Task: estimate the r²SCAN+rVV10//rev-vdW-DF2 result for HCHO(ads) on Ru(0001) with an initial EtCp coverage of 1.9 per nm² (1.59 nm² cell) (remark: the same calculation in rev-vdW-DF2 missed its lab check on clean surfaces; the clean surface's cell may differ in width).
Answer: change in E_ads with respect to the pristine surface (positive = less strongly bound) 0.12 eV